Simulation summary

We ran r²SCAN on Hf$_{3}$Fe$_{2}$In in P4/mmm and found that its shear modulus is 55.2 GPa, its Young's modulus is 144 GPa, its Poisson ratio is 0.30, its density is 11.8 g/cm³, its hydrostatic bulk modulus is 120 GPa and its universal anisotropy index is 0.22.
When Pt$_{6}$Cu$_{5}$B in Immm is calculated with r²SCAN, the resistivity times mean free path along worst axis is 13.1 ×10⁻¹⁶ Ω m².
We ran r²SCAN on Ca2RhIr3Sn4 in P-4m2 and found that its electrons per atom (filled shells, Rh 4d) is 8.6, its band centre from the Fermi level (filled shells, Rh 4d) is -2.42 eV, its electrons per atom (filled shells, Ir 5d) is 8.3, its band centre from the Fermi level (filled shells, Ir 5d) is -2.60 eV, its electrons per atom (filled shells, Sn 5s) is 1.4 and its band centre from the Fermi level (filled shells, Sn 5s) is -8.07 eV.
We ran r²SCAN on Zr$_{4}$Rh$_{3}$Ir in I4/mmm and found that its resistivity times mean free path along worst axis is 8.29 ×10⁻¹⁶ Ω m².
When ordered Rb$_{0.5}$K$_{1.5}$SO$_{4}$ in P$\bar{3}$m1 is calculated with r²SCAN, the electrons per atom (filled shells, Rb 4p) is 6.0, the band centre from the valence band top (filled shells, Rb 4p) is -8.81 eV, the electrons per atom (filled shells, K 3p) is 6.0, the band centre from the valence band top (filled shells, K 3p) is -11.57 eV, the electrons per atom (filled shells, S 3p) is 1.2 and the band centre from the valence band top (filled shells, S 3p) is -5.62 eV.
When Sb-121 Moessbauer spectrometry of Au$_{4}$InSnSb$_{2}$ in I4/mmm is calculated with r²SCAN, the isomer shift against InSb (Sb) is -1.74 mm/s, the quadrupole coupling (Sb) is -1.79 mm/s, the field gradient Vzz (Sb) is 4.08 ×10²¹ V/m² and the field gradient's asymmetry (Sb) is 0.00.
We ran HSE on SrTiTeO6 in P312 and found that its computed band gap is 4.30 eV.
We ran r²SCAN on Sr$_{2}$PdIn$_{3}$ in Cm and found that its resistivity times mean free path along worst axis is 58.2 ×10⁻¹⁶ Ω m².
We ran r²SCAN on BiPtSe in P3m1 and found that its energy of formation is -0.33 eV/atom.
When NaLiCO$_{3}$ in P$\bar{6}$2m is calculated with r²SCAN, the energy above hull is 13 meV/atom, the cohesive energy is 5.07 eV/atom and the density is 2.26 g/cm³.
We ran r²SCAN on Sr$_{12}$MgAg$_{6}$ in Im$\bar{3}$ and found that its nearest neighbours (Ag–Ag) is 2.79 Å, its nearest neighbours (Sr–Ag) is 3.18 Å and its nearest neighbours (Sr–Mg) is 4.01 Å.
When Pd$_{4}$CuSn in C2/m is calculated with r²SCAN, the mean Bader basin volume (Pd) is 16.0 Å³, the mean Bader basin volume (Cu) is 11.7 Å³ and the mean Bader basin volume (Sn) is 15.3 Å³.
We ran r²SCAN on Sr3Pt2Zn3 in Cmcm and found that its elastic constant (C11) is 77.1 GPa, its elastic constant (C12) is 35.0 GPa, its elastic constant (C13) is 52.3 GPa, its elastic constant (C22) is 58.9 GPa, its elastic constant (C23) is 26.5 GPa and its elastic constant (C33) is 79.9 GPa.
We ran r²SCAN on IrIn in C2/m and found that its plasma frequency is 3.70 eV, its rms Fermi velocity is 4.52 ×10⁵ m/s, its resistivity times mean free path is 17.2 ×10⁻¹⁶ Ω m², its lowest plasma frequency is 2.17 eV, its highest plasma frequency is 5.28 eV and its resistivity times mean free path along best axis is 8.93 ×10⁻¹⁶ Ω m².
When FrCr3S5 in C2/m is calculated with r²SCAN, the electron mass (at 17° from the normal to the ab plane) is 0.84 m_e, the electron mass (along b) is 2.1 m_e and the electron mass (at 17° from a) is 5.7 m_e.
We ran r2SCAN shifted to the HSE06 gap on FrSeF$_{6}$ in R$\bar{3}$m and found that its computed onset above band gap is 0.14 eV, its onset of direct absorption at 10 per μm is 1.92 eV, its direct absorption at 589 nm is 0.00 per μm and its efficiency of an ideal solar cell 0.5 μm thick by direct absorption is 3.0 %.